DFT-r2SCAN run on CaMg2Zn6 (Immm, orthorhombic) finished: spectral width of the hyperbolic regime = 0.00 eV, mean imaginary dielectric constant ε₂ due to interband transitions at wavelengths of 800 to 2500 nm = 51
DFT-r2SCAN run on Zr5Ni (P4/mmm, tetragonal) finished: spectral width of the hyperbolic regime = 0.00 eV, mean imaginary dielectric constant ε₂ due to interband transitions at wavelengths of 800 to 2500 nm = 59
DFT-r2SCAN run on CuAl (I4_1/amd, tetragonal) finished: spectral width of the hyperbolic regime = 0.00 eV, mean imaginary dielectric constant ε₂ due to interband transitions at wavelengths of 800 to 2500 nm = 42
DFT-r2SCAN run on AgZnGa (C2/m, monoclinic) finished: spectral width of the hyperbolic regime = 0.00 eV, mean imaginary dielectric constant ε₂ due to interband transitions at wavelengths of 800 to 2500 nm = 50